Simulation summary

## NaCdBi in Pnma
r²SCAN+rVV10 results
ΔHf: -0.32 eV per atom

## SrLuTcH6 in R3m
r²SCAN results
theoretical density: 6.03 g/cm³
cohesive energy per atom: 3.48 eV per atom